First-principles data

HSE06 hybrid DFT predicts that AtFHg in P-1 has a calculated E_g (direct) of 1.37 eV, a calculated electronic band gap E_g with SOC included of 0.63 eV and a calculated smallest same-k valence-to-conduction gap with SOC of 0.74 eV.